DFT results

Calculations on K₂C₄N₄IBr (C2/m, No. 12) with PBE0+SOC (remark: doubtful: it includes the strain energy of another functional's geometry) yield a mixing energy relative to KC₂N₂I and KC₂N₂Br in the C2/m structure of 0.690 meV atom⁻¹.